Simulation summary

Q: What does PBE0-D3(BJ) give for the gas-phase reaction Cu(dmae) → Cu + dmae (dmae: 2-dimethylaminoethoxo)?
A: The interatomic distance from copper to the oxygen atom of the leaving ligand in the reactant is 1.864 Å, the interatomic distance from copper to the nitrogen atom of the leaving ligand in the reactant is 2.062 Å, the summed Wiberg-Mayer bond order to the departing ligand is 0.68, the total Bader charge of the departing ligand in the reactant complex is -0.57 e and the vertical electronic dissociation energy (unrelaxed fragments) is 305 kJ mol⁻¹.

Task: estimate the PBE0-D3(BJ) result for the gas-phase reaction Cu(thd)2 → Cu(thd) + thd (thd: 2,2,6,6-tetramethyl-3,5-heptanedionato).
Answer: interatomic distance from copper to the oxygen atom of the leaving ligand in the reactant 1.903 Å, summed Wiberg-Mayer bond order to the departing ligand 0.58, total Bader charge of the departing ligand in the reactant complex -0.63 e and vertical electronic dissociation energy (unrelaxed fragments) 409 kJ mol⁻¹

Task: estimate the PBE0-D3(BJ) result for the gas-phase reaction Cu(acac)(OH2) → Cu(acac) + H2O (acac: acetylacetonato).
Answer: interatomic distance from copper to the oxygen atom of the leaving ligand in the reactant 1.967 Å, summed Wiberg-Mayer bond order to the departing ligand 0.24, relaxed bond force constant k_relaxed for the bond that dissociates 95 N/m, total Bader charge of the departing ligand in the reactant complex 0.08 e and vertical electronic dissociation energy (unrelaxed fragments) 100 kJ mol⁻¹

Q: What does PBE0-D3(BJ) give for the gas-phase reaction Cu(dmamp)2 → Cu(dmamp) + dmamp (dmamp: 1-dimethylamino-2-methyl-2-propoxo)?
A: The interatomic distance from copper to the oxygen atom of the leaving ligand in the reactant is 1.861 Å, the interatomic distance from copper to the nitrogen atom of the leaving ligand in the reactant is 2.065 Å, the summed Wiberg-Mayer bond order to the departing ligand is 0.65, the total Bader charge of the departing ligand in the reactant complex is -0.55 e and the vertical electronic dissociation energy (unrelaxed fragments) is 422 kJ mol⁻¹.

Q: What does PBE0-D3(BJ) give for the gas-phase reaction Cu(OEt) → Cu + OEt?
A: The interatomic distance from copper to the oxygen atom of the leaving ligand in the reactant is 1.771 Å, the summed Wiberg-Mayer bond order to the departing ligand is 0.68, the relaxed bond force constant k_relaxed for the bond that dissociates is 284 N/m, the total Bader charge of the departing ligand in the reactant complex is -0.56 e and the vertical electronic dissociation energy (unrelaxed fragments) is 237 kJ mol⁻¹.